compound, space group, functional, cell volume per atom [Å³/atom]
C12H7N2O7Pr, Cc, r2SCAN+rVV10, 10.0